Li2AuSn2 (space group I41/amd, No. 141), (001) facet, slab thickness = 14.7 Å | HSE06 | E_vac − EF: 3.9 eV